Calculated properties

When a neutral S-site vacancy (next to 2 Mn and 1 Pt) in rhombohedral Mn3PtS8 (space group R-3m, No. 166) (cell size N_atoms = 24) is calculated with LDA (remark: doubtful: the moment doesn't fit the electron count, so bands are partly filled on this k-mesh), the total magnetization of the cell is 17.65 μ_B and the maximum spin magnetic moment on a single atom is 3.128 μ_B.

When substitutional Pt on the In site in cubic In2Si2O7 (space group Fd-3m, No. 227) (1/8 substitution) is calculated with TASK, the total magnetization of the cell is 1 μ_B and the maximum spin magnetic moment on a single atom is 0.649 μ_B.

When substitutional Bi on the Si site in monoclinic ZnTiSiO5 (space group Cc, No. 9) (1/4 substitution) is calculated with PBEsol, the total magnetization of the cell is 1 μ_B and the maximum spin magnetic moment on a single atom is 0.216 μ_B.

When Rh substituting for Sn in cubic BaSnO3 (space group Pm-3m) (1 in 8) is calculated with rev-vdW-DF2, the total magnetization of the cell is 1 μ_B and the maximum spin magnetic moment on a single atom is 0.560 μ_B.

When substitutional W on the K site in cubic perovskite KTaO3 (1/8 substitution) is calculated with WC (remark: doubtful: the moment doesn't fit the electron count, so bands are partly filled on this k-mesh), the total magnetization of the cell is 3.798 μ_B and the maximum spin magnetic moment on a single atom is 2.547 μ_B.

When neutral Li in an interstitial position in orthorhombic perovskite YbCrO3 (cell size N_atoms = 40) is calculated with PBEsol+SOC (remark: 4f levels left out; 4f moments left out), the total magnetization of the cell is 23.01 μ_B, the maximum spin magnetic moment on a single atom is 2.656 μ_B and the maximum magnitude of the site-projected orbital moment is 0.025 μ_B.

We ran HSE03 on a neutral Os-site vacancy in rhombohedral Ba6Os2N6O (space group R-3, No. 148) (cell size N_atoms = 30) and found that its total magnetization of the cell is 2 μ_B and its maximum spin magnetic moment on a single atom is 0.506 μ_B.

When N substituting for O (site 1 of 4) in Rb2Se2O7 (space group C2/c) (1 in 28) is calculated with r2SCAN+rVV10, the total magnetization of the cell is 1 μ_B and the maximum spin magnetic moment on a single atom is 0.691 μ_B.

We ran r²SCAN on substitutional Ge on the As site (6-fold site) in monoclinic BaAs2O6 (space group C2/c, No. 15) (1/8 substitution) and found that its total magnetization of the cell is 1 μ_B and its maximum spin magnetic moment on a single atom is 0.131 μ_B.

When a neutral I-site vacancy (site 2 of 3) in orthorhombic ordered K0.2Na0.8I (space group Immm, No. 71) (cell size N_atoms = 30) is calculated with LDA (remark: doubtful: the moment doesn't fit the electron count, so bands are partly filled on this k-mesh), the total magnetization of the cell is 0.889 μ_B and the maximum spin magnetic moment on a single atom is 0.161 μ_B.

When substitutional N on the O site (site 6 of 7) in triclinic La3TaO7 (space group P-1, No. 2) (1/28 substitution) is calculated with PBEsol, the total magnetization of the cell is 1 μ_B.

We ran AM05 on neutral H in an interstitial position in tetragonal NaBe4As3 (space group P4/mmm, No. 123) (cell size N_atoms = 64) and found that its total magnetization of the cell is 0.980 μ_B.

When substitutional Mn on the Ge site (site 1 of 2) in orthorhombic GeS2 (space group Fdd2, No. 43) (1/12 substitution) is calculated with GAM, the total magnetization of the cell is 3 μ_B and the maximum spin magnetic moment on a single atom is 3.197 μ_B.

We ran r²SCAN on Fe substituting for Mn (site 1 of 2) in ZnMnSiO5 (space group P-1) (1 in 4) (remark: not the ground state) and found that its total magnetization of the cell is 13 μ_B and its maximum spin magnetic moment on a single atom is 3.195 μ_B.

When substitutional Si on the S site (site 2 of 2) in orthorhombic Sc2S3 (space group Fddd, No. 70) (1/24 substitution) is calculated with r2SCAN+D3(BJ), the total magnetization of the cell is 2 μ_B and the maximum spin magnetic moment on a single atom is 0.764 μ_B.

We ran r²SCAN on a neutral F-site vacancy in rhombohedral FrPbF3 (space group R3c, No. 161) (cell size N_atoms = 30) and found that its total magnetization of the cell is 1.001 μ_B and its maximum spin magnetic moment on a single atom is 0.242 μ_B.